DFT results

RPBE predicts that tetragonal MoGeSi (I4mm) (+0.8% biaxial strain in the (001) plane) (remark: doubtful: the average over energy may be far from the value at the Fermi level itself, and can even change the other way) has a D(E) averaged from about 0.2 eV below to about 0.2 eV above E_F of 0.143 states/eV per atom.